First-principles data

[G₀W₀@r2SCAN + r2SCAN relaxation energies] ferroelectric orthorhombic hafnium dioxide, As interstitial defect (Asᵢ) (remark: a lower state may be missing; the guest may have taken a host atom's site; the host's gap may be too narrow; not converged with the cell's size; not checked against measurements): E(-3/-1) - E_VBM = 4.19 eV
[HISS] 4H-carborundum, Ni replacing Si (NiSi), Si(h) site, total magnetization 1 μ_B (q = +1) and 2 μ_B (q = 0) (remark: this method missed its lab check): E(0/+1) - E_VBM = 0.46 eV, E_CBM - E(0/+1) = 3.23 eV